Calculated properties

Ti6Co7Al16 (space group Fm-3m), (311) surface
functional: r²SCAN
surface energy σ: 2.2 J m⁻²

WBiSbO6 (space group C2)
functional: r2SCAN+rVV10, without spin-orbit coupling, averaged at 300 K, over all directions
direction-averaged hole mass: 2.57 m₀